Calculated properties

According to r²SCAN, a neutral Mg-on-Zn antisite (site 2 of 2) in Mg3CdZn2Se6 (space group P3m1) (36-atom cell, from the pure elements) has an E_f of -1.35 eV.
According to PBE, KNaTaAsO6 (space group F-43m) has a volume of 11.5 A^3/atom.